## C (Fd-3m, No. 227), Frank partial bounding an intrinsic stacking fault, Burgers vector 1/3⟨111⟩, line along ⟨110⟩, fault plane (111), core structure: 5/7 ring, with every atom fourfold, dipole array with cores 11 Å apart
DFT (r2SCAN) results
remark: not checked against measurements
minimum C-C bond length in the core: 1.44 angstrom
maximum C–C bond length at the dislocation core: 1.82 angstrom